Simulation summary

At the RPBE on rescaled r²SCAN geometries level, a free-standing wire, 0.94 nm across and running along [111], of Mo [Im-3m] (12-atom repeat unit) (remark: this method missed its lab check on elements' work functions) shows a work function of 4.05 eV.